Crystal & Symmetry & Method & Remark & Energy of mixing from AlTaO4 and AlNbO4 in the Cmc21 structure [meV/atom] \\
\hline
Al2TaNbO8 & Cm, No. 8 & WC & doubtful: it includes the strain energy of another functional's geometry & 1.874 \\